Calculated properties

formula & space group & functional & formation energy [eV per atom] & experimental value \\
\hline
SrV3Si2 & P4/mmm & DFT-r2SCAN & -0.28 & - \\
N3Nd2Zr3 & C2/m & DFT-r2SCAN & -1.36 & - \\
F15Fe2Mn2Os & R-3c & r²SCAN+U & -2.54 & - \\
P4Ru3Y & P-1 & r²SCAN+rVV10 & -0.77 & - \\
B7Br3Cl3CoMnMo4N7NiS7Se & P3 & r²SCAN+rVV10 & -1.15 & - \\
AgNbO4 & C2 & DFT-r2SCAN & -1.71 & - \\
Au2O4Sr3 & Pnma & DFT-r2SCAN & -2.05 & - \\
AuHfInO5 & R3m & DFT-r2SCAN & -1.73 & - \\
Al3BSr & Pmmm & DFT-r2SCAN & -0.30 & - \\
C4CrNb4 & I4/m & DFT-PBEsol & -0.52 & - \\
Be5CaP4 & P63mc & DFT-r2SCAN & -0.55 & - \\
CaO2Si & Imma & DFT-r2SCAN & -2.54 & - \\
OPt & Pmmm & DFT-r2SCAN & -0.37 & OPt (P42/mmc): formation enthalpy = -71.2 kJ/mol, or -0.369 eV/atom (298 K) \\
Ba2MgN3Sm & P-6m2 & DFT-r2SCAN & -0.77 & - \\
MgMn2Pd3 & P2/m & DFT-r2SCAN & -0.58 & - \\
Co3Ga4Mn & P4/mmm & DFT-r2SCAN & -0.18 & - \\